Computed values

compound; symmetry; system; functional; remark; energy barrier Eb [eV]
Nb (niobium metal); Im-3m; hop of a single Ir impurity into an adjacent Nb vacancy, 2.86 Å hop along (0.5, 0.5, 0.5) in fractional coordinates; RPBE; not checked against measurements; 1.40
Cu (copper); Fm-3m; hop of a single Mg impurity into an adjacent Cu vacancy, 2.53 Å hop along (0, 0.5, 0.5) in fractional coordinates; RPBE; not checked against measurements; 0.28
Ru (ruthenium metal); P63/mmc; hop of a single Mo impurity into an adjacent Ru vacancy, 2.64 Å hop along (0.33, 0.67, 0.5) in fractional coordinates; RPBE; not checked against measurements; 1.52
W5Si3 (pentatungsten trisilicide); I4/mcm; hop of a host W atom into an adjacent W vacancy, 2.87 Å hop between equivalent W 16k sites, jump vector (0.15, 0, -0.5) in fractional coordinates; RPBE; not checked against measurements; 3.16
Ir (iridium); Fm-3m; hop of a single Ti impurity into an adjacent Ir vacancy, 2.72 Å hop along (0, 0.5, 0.5) in fractional coordinates; r2SCAN; not checked against measurements; 1.57
Au (gold); Fm-3m; hop of a single Ge impurity into an adjacent Au vacancy, 2.92 Å hop along (0, 0.5, 0.5) in fractional coordinates; RPBE; not checked against measurements; 0.21
W (tungsten); Im-3m; hop of a single Mg impurity into an adjacent W vacancy, 2.74 Å hop along (0.5, 0.5, 0.5) in fractional coordinates; r2SCAN; not checked against measurements; 0.68
Ta (tantalum metal); Im-3m; hop of a single Nb impurity into an adjacent Ta vacancy, 2.86 Å hop along (0.5, 0.5, 0.5) in fractional coordinates; r2SCAN; not checked against measurements; 0.63